| crystal | space group | case | functional | remark | net spin moment of the cell [μB] | largest spin moment on one atom [μB] |
|---|---|---|---|---|---|---|
| Sr2ScSbO6 | I4/m | neutral Sr vacancy, 30-atom cell | PBEsol | doubtful: the moment doesn't fit the electron count, so bands are partly filled on this k-mesh | 0.998 | 0.092 |
| ordered Sn0.3125Ge0.4375Si0.25 | P3m1 | Al_Sn (next to 3 Si and 1 Sn), 1/15 substitution | MS-B86bl | doubtful | 0.333 | 0.034 |
| phenacite-type Ge3N4 | - | Ni_Ge, 1/18 substitution | vdW-DF-cx | doubtful: the moment doesn't fit the electron count, so bands are partly filled on this k-mesh | 3.694 | 1.690 |
| In3GaP2Sb2 | P3m1 | Sn substituting for In (next to 3 P and 1 Sb), 16.7% Sn | SOGGA | doubtful | 0.100 | 0.028 |